Calculated properties

Task: estimate the DFT-HSE06 result for a La-for-Hf substitution next to a F-for-O substitution in hafnium(IV) oxide (HfO2) [Pca2_1] (charge -1, spin 1/2, on the O site with 3 Hf at a mean 2.10 Å, about C1 symmetry, nucleus: Hf with 6 O at 2.07 to 2.40 Å and 1 F at 2.15 Å, with the most spin) (remark: hardly checked against measurements for such a metal; this charge is never the stable one; the electron may be partly the host's own; the orbital term is left out, and may be large; the isotropic part lacks core polarization).
Answer: A_iso(¹⁷⁷Hf) 6.59 MHz and ¹⁷⁷Hf anisotropic hyperfine parameter b (A∥ = a + 2b) 7.57 MHz